First-principles data

Cr (space group Im-3m), (311) surface, 11.5 Å film
functional: PBEsol
density of states N(E) averaged over approximately E_F ± 0.2 eV: 0.828 states/eV per atom

PbZr3O7 (space group P21/m), F at the O position (site 6 of 7), 1 of 28 replaced
functional: r2SCAN
M_tot per cell: 1 μ_B
largest single-site spin moment (m_max): 0.099 μ_B

At2Br (space group C2), 2D slab, N = 4 layers
functional: r2SCAN+D3(BJ)
reciprocal of the direction-averaged inverse hole effective mass: 1.157 m0

Pd2Ni3 (10-11) surface (space group R-3m), film thickness 6.8 Å
functional: r2SCAN
surface energy γ: 1.86 J/m2

GaSiO3 (space group P-31m)
functional: HSE06
calculated VBM–CBM gap: 5.42 eV

Cr6IrRh (space group Pm-3)
functional: vdW-DF3-opt2
remark: doubtful: it includes the strain energy of another functional's geometry
excess enthalpy over a mechanical mixture of Pm-3n Cr3Ir and Pm-3n Cr3Rh: -0.736 meV atom⁻¹

CaNi3CuB (space group P6/mmm), Au substituting for Cu, 1 in 6
functional: HSE06
density of states N(E) averaged over approximately E_F ± 0.4 eV: 0.238 states/eV per atom

ScNi4Ga (space group Cmmm), neutral Ga-on-Sc antisite, 36-atom cell
functional: LDA
density of states N(E) averaged over approximately E_F ± 0.4 eV: 0.723 states/eV per atom

TeSe5 (space group C2)
functional: PBEsol
cell length a: 12.62 Å
unit-cell edge length b: 4.054 Å
unit-cell parameter c: 7.077 Å
theoretical density: 5.748 g cm⁻³
average nearest-neighbour interatomic distance: 2.488 Å
β angle of the conventional unit cell: 123.5 deg

GaAl4P2As3 (space group I-4m2)
functional: LDA
calculated largest energy gap near the Fermi level: 1.385 eV
calculated energy gap between occupied and unoccupied states: 1.385 eV

Au4InSb3 (space group Cm)
functional: PET-OMat-S (machine-learned potential)
Hill shear modulus: 18.15 GPa
Hill-averaged Young's modulus: 50.34 GPa
max. Γ phonon freq. (computed cell): 129.7 cm^-1
ν_H: 0.387
v_L (polycrystal): 2.922 km s⁻¹
S-wave velocity of the polycrystalline material: 1.257 km s⁻¹

CsGaBiH (space group P3m1)
functional: SevenNet-l3i5 (machine-learned potential)
bulk modulus: 10 GPa